amorphous 3:2:1 indium-gallium-zinc oxide, O atom (of a hydroxyl; neighbours In at 2.07 Å (which has 5 O), In at 2.14 Å (6 O); H at 0.976 Å; 0.98 Å from the defect) at interstitial H (charge +1; as a hydroxyl; nearest metals In at 2.6 Å, Ga at 2.6 Å, In at 2.8 Å, In at 3.1 Å and In at 3.1 Å), broadened by 1 eV, energy scale aligned to the experimental peak of ZnO
functional: r²SCAN with a full core hole
remark: not checked against measurements; a learned potential made the glass; includes a lasting rearrangement of the glass
X-ray absorption cross-section σ at O K-edge peak 1 of 2: 1.29 Mb
σ$_{abs}$ at O K-edge peak 2 of 2: 0.46 Mb

a 3-atom Cu cluster on hydroxylated monoclinic HfO2(-111), with 2.3 terminal OH and 2.3 bridging OH per nm², lowest form found, unreacted with the surface
functional: PBEsol
remark: the same calculation in r2SCAN+rVV10 missed its lab check
per-atom dissociation energy of the supported cluster into isolated adatoms: 0.98 eV
energy required to detach a single atom from the cluster onto the bare surface as an isolated adatom: 0.90 eV

hydroxylated m-ZrO$_{2}$($\bar{1}$11) at a bridging OH coverage of 4.5 nm⁻², O atom (bonded to C; accepting an H bond from O; one of 5 alike) of intact adsorbed dicobalt hexacarbonyl tert-butylacetylene, coverage 0.75 × 10¹⁴ cm⁻²
functional: r²SCAN on r²SCAN+rVV10 geometries
remark: at best metastable, as a reacted form is lower
ground-state QTAIM charge of O: -1.18 e
range of initial-state O 1s core-level shifts among like atoms (max − min): 0.21 eV

GeTe (R3m), polar rhombohedral, shear system (01$\bar{1}$$\bar{1}$)[10$\bar{1}$1], other five stress components relaxed
functional: r²SCAN
remark: past the peak, where the crystal may have given way
strain along the plane normal under 4.4% shear: -0.8 %

amorphous In-Zn oxide (In:Zn = 2:1), Zn atom (bonded to 5 O at 2.00 to 2.11 Å), defect-free, quenched sample 6
functional: r²SCAN
remark: such values missed their lab check; a learned potential made the glass
C_Q(⁶⁷Zn): 11.8 MHz
asymmetry parameter of the nuclear quadrupole interaction: 0.41

amorphous Ga-Zn oxide (Ga:Zn = 1:1), Ga atom (bonded to 4 O; to 5 O without the defect; 3.58 Å from the defect) at an O vacancy holding one H (charge +1; as H on metal; the missing O was bonded to 1 Ga and 3 Zn; nearest metals Zn at 1.7 Å, Zn at 2.0 Å, Ga at 2.1 Å, Zn at 2.9 Å and Ga at 3.4 Å)
functional: LAK on r²SCAN geometries
remark: such values missed their lab check; a learned potential made the glass
⁷¹Ga NMR quadrupolar coupling parameter C_Q: -21.7 MHz

two-atom system of uncharged Lu and Hg in free space, collision: head-on, energy: CM frame, electronic state: lowest found
functional: scalar-relativistic Hartree-Fock
remark: not checked against measurements
minimum internuclear distance at a collision energy of 1000 eV: 0.769 Å
minimum internuclear distance at a collision energy of 3000 eV: 0.583 Å

Ir(acac)(CO)$_{2}$ on Ir(211) at a precoverage of 7.7 O per nm², 1.82 nm² cell, acac: acetylacetonate
functional: rev-vdW-DF2
remark: an adsorbed state may be short-lived; it may split as it lands
sum of net atomic Bader charges over the adsorbate: 0.07 e
change in work function due to adsorption: -1.18 eV
highest harmonic vibrational frequency of the adsorbate: 3062 1/cm

α-Al$_{2}$O$_{3}$ (0001) surface without adsorbates, etch step CF3I(g) → CF3 (on 1 O) + I (on 1 Al), with the surface's O-Al and O-Al formed (CF3I breaking its C-I bond), 1.37 nm² supercell
functional: r²SCAN+rVV10
remark: not checked against measurements
E$_{ads}$ = E(surface + reactant) − E(surface) − E(reactant): -0.66 eV
reaction energy from separated reactants to product: -1.67 eV

α-Ga2O3 (R-3c) with Sn on 1.56% of the Ga sites (6.5×10²⁰ cm⁻³), periodic array of neutral dopants, at the undoped r2SCAN lattice, no spin-orbit coupling
functional: LAK on r²SCAN geometries
remark: the same calculation in HSE06 missed its lab check
cc component of the optical mass tensor for undoped host bands rigidly filled to the same electron density: 0.389 mₑ
m$_{opt}$,⊥c (undoped host, RBA, matched electron concentration): 0.371 mₑ

gas-phase dissociative ionization e⁻ + V(tBu)Cl3 → V(tBu)Cl2⁺ + Cl + 2 e⁻
functional: ωB97M-V//ωB97X-D3(BJ)
remark: not checked against measurements
thermochemical threshold at 0 K: 11.25 eV

a-HfO$_{2}$ on a-InGaZn$_{4}$O$_{7}$, Ga atom (bonded to 3 O at 1.81 to 1.84 Å and 1 N at 1.91 Å; bonded to the added N; 4.9 Å into the amorphous InGaZn4O7 from the interface) at N on O's site with added H (charge 0; 6.8 Å into the amorphous InGaZn4O7 from the interface) in a stack
functional: HSE06 ΔSCF
remark: atoms' shifts narrowly missed their lab check; one small model of the interface
gallium 2p binding energy minus its average over the interior of the amorphous InGaZn$_{4}$O$_{7}$ lacking the defect: -0.58 eV